{"formula": "rhombohedral UVB2O6", "sg": "R-3", "case": "temperature: 300, grain: 50", "xc": "Boltzmann equation in the hybrid HSE06", "mean width of the phonons, as a share of their frequency, at 300 K by the Boltzmann equation in HSE06 [%]": 1.83, "share of the lattice thermal conductivity that is tunnelling between modes at 300 K by the Boltzmann equation in HSE06 [%]": 3.37}
{"formula": "trigonal Be2CsI5", "sg": "P31m", "case": "temperature: 300", "xc": "Boltzmann equation in the hybrid HSE06", "mean width of the phonons, as a share of their frequency, at 300 K by the Boltzmann equation in HSE06 [%]": 9.40}
{"formula": "trigonal SnMnGeO6", "sg": "P312", "case": "temperature: 300", "xc": "Boltzmann equation in the hybrid HSE06", "mean width of the phonons, as a share of their frequency, at 300 K by the Boltzmann equation in HSE06 [%]": 0.75, "share of the lattice thermal conductivity that is tunnelling between modes at 300 K by the Boltzmann equation in HSE06 [%]": 0.70}
{"formula": "monoclinic nickel(II) bromate (Ni(BrO3)2)", "sg": "P21/c", "case": "temperature: 300", "xc": "Boltzmann equation in the hybrid HSE06", "mean width of the phonons, as a share of their frequency, at 300 K by the Boltzmann equation in HSE06 [%]": 3.20, "share of the lattice thermal conductivity that is tunnelling between modes at 300 K by the Boltzmann equation in HSE06 [%]": 11.00}
{"formula": "FeF4", "sg": "C2/c", "case": "temperature: 300", "xc": "Boltzmann equation in the hybrid HSE06", "mean width of the phonons, as a share of their frequency, at 300 K by the Boltzmann equation in HSE06 [%]": 7.18, "share of the lattice thermal conductivity that is tunnelling between modes at 300 K by the Boltzmann equation in HSE06 [%]": 43.84}
{"formula": "MnAl2O4 spinel", "sg": "Fd-3m", "case": "temperature: 300", "xc": "Boltzmann equation in the hybrid HSE06", "mean width of the phonons, as a share of their frequency, at 300 K by the Boltzmann equation in HSE06 [%]": 1.10, "share of the lattice thermal conductivity that is tunnelling between modes at 300 K by the Boltzmann equation in HSE06 [%]": 3.63}
{"formula": "orthorhombic Ta2Zr6O17", "sg": "Ima2", "case": "temperature: 300", "xc": "Boltzmann equation in the hybrid HSE06", "mean width of the phonons, as a share of their frequency, at 300 K by the Boltzmann equation in HSE06 [%]": 1.82, "share of the lattice thermal conductivity that is tunnelling between modes at 300 K by the Boltzmann equation in HSE06 [%]": 20.74}
{"formula": "orthorhombic Sn4GePI", "sg": "Fdd2", "case": "temperature: 300", "xc": "Boltzmann equation in the hybrid HSE06", "mean width of the phonons, as a share of their frequency, at 300 K by the Boltzmann equation in HSE06 [%]": 9.19}
{"formula": "tetragonal MnZnS2", "sg": "P-4m2", "case": "temperature: 300", "xc": "Boltzmann equation in the hybrid HSE06", "mean width of the phonons, as a share of their frequency, at 300 K by the Boltzmann equation in HSE06 [%]": 1.81, "share of the lattice thermal conductivity that is tunnelling between modes at 300 K by the Boltzmann equation in HSE06 [%]": 0.35}
{"formula": "pyrochlore V2Lu2O7", "case": "temperature: 300", "xc": "Boltzmann equation in the hybrid HSE06", "mean width of the phonons, as a share of their frequency, at 300 K by the Boltzmann equation in HSE06 [%]": 17.12}
{"formula": "trigonal CoAl5B6O18", "sg": "P321", "xc": "Boltzmann equation in the hybrid HSE06", "mean width of the phonons, as a share of their frequency, at 300 K by the Boltzmann equation in HSE06 [%]": 0.56}
{"formula": "BaTcO3", "sg": "Pm-3m", "case": "temperature: 300", "xc": "Boltzmann equation in the hybrid HSE06", "mean width of the phonons, as a share of their frequency, at 300 K by the Boltzmann equation in HSE06 [%]": 1.46, "share of the lattice thermal conductivity that is tunnelling between modes at 300 K by the Boltzmann equation in HSE06 [%]": 1.87}
{"formula": "NaCl-type baria", "case": "temperature: 300", "xc": "Boltzmann equation in the hybrid HSE06", "mean width of the phonons, as a share of their frequency, at 300 K by the Boltzmann equation in HSE06 [%]": 11.14}
{"formula": "hexagonal manganese monotelluride", "case": "temperature: 300", "xc": "Boltzmann equation in the hybrid HSE06", "mean width of the phonons, as a share of their frequency, at 300 K by the Boltzmann equation in HSE06 [%]": 4.46, "share of the lattice thermal conductivity that is tunnelling between modes at 300 K by the Boltzmann equation in HSE06 [%]": 8.37}
{"formula": "rhombohedral HfHgF6", "sg": "R-3", "case": "temperature: 300", "xc": "Boltzmann equation in the hybrid HSE06", "remark": "relaxed again to an a axis 13% longer than its try's", "mean width of the phonons, as a share of their frequency, at 300 K by the Boltzmann equation in HSE06 [%]": 46.45}
{"formula": "rhombohedral MnMgO2", "sg": "R-3m", "case": "temperature: 300, grain: 20", "xc": "Boltzmann equation in the hybrid HSE06", "mean width of the phonons, as a share of their frequency, at 300 K by the Boltzmann equation in HSE06 [%]": 2.57, "share of the lattice thermal conductivity that is tunnelling between modes at 300 K by the Boltzmann equation in HSE06 [%]": 3.18}
{"formula": "trigonal silver bismuth sulphide (AgBiS2)", "sg": "P3121", "xc": "Boltzmann equation in the hybrid HSE06", "mean width of the phonons, as a share of their frequency, at 300 K by the Boltzmann equation in HSE06 [%]": 44.00}
{"formula": "Cs2ZnSF2", "sg": "Pnma", "case": "temperature: 300", "xc": "Boltzmann equation in the hybrid HSE06", "mean width of the phonons, as a share of their frequency, at 300 K by the Boltzmann equation in HSE06 [%]": 7.58}
{"formula": "monoclinic LiMgCrP2O8", "sg": "Cm", "case": "temperature: 300", "xc": "Boltzmann equation in the hybrid HSE06", "mean width of the phonons, as a share of their frequency, at 300 K by the Boltzmann equation in HSE06 [%]": 2.32, "share of the lattice thermal conductivity that is tunnelling between modes at 300 K by the Boltzmann equation in HSE06 [%]": 5.61}
{"formula": "monoclinic Ru4ThAs10P2", "sg": "C2/m", "case": "temperature: 300", "xc": "Boltzmann equation in the hybrid HSE06", "mean width of the phonons, as a share of their frequency, at 300 K by the Boltzmann equation in HSE06 [%]": 0.65, "share of the lattice thermal conductivity that is tunnelling between modes at 300 K by the Boltzmann equation in HSE06 [%]": 3.80}
{"formula": "triclinic LiNa2K3AsP17", "sg": "P1", "case": "temperature: 300", "xc": "Boltzmann equation in the hybrid HSE06", "mean width of the phonons, as a share of their frequency, at 300 K by the Boltzmann equation in HSE06 [%]": 8.07}
{"formula": "orthorhombic CuCsO", "sg": "Cmce", "case": "temperature: 300", "xc": "Boltzmann equation in the hybrid HSE06", "mean width of the phonons, as a share of their frequency, at 300 K by the Boltzmann equation in HSE06 [%]": 8.92}
{"formula": "tetragonal Cd4SiAs4", "sg": "P-421c", "case": "temperature: 300", "xc": "Boltzmann equation in the hybrid HSE06", "mean width of the phonons, as a share of their frequency, at 300 K by the Boltzmann equation in HSE06 [%]": 13.39}
{"formula": "cubic VSrNaSiO6", "sg": "F-43m", "case": "temperature: 300, grain: 20", "xc": "Boltzmann equation in the hybrid HSE06", "mean width of the phonons, as a share of their frequency, at 300 K by the Boltzmann equation in HSE06 [%]": 11.47}